Simulation summary

compound, symmetry, system, theory, density of states within about 0.2 eV of the Fermi level [states/eV per atom], energy relative to the unstrained cell [meV/atom], "mean in-plane stress, positive in tension [GPa]"
ZrCuSn, P63mc, +1% biaxial strain in the (0001) plane, GGA-PBEsol, 0.361, 2.487, 2.302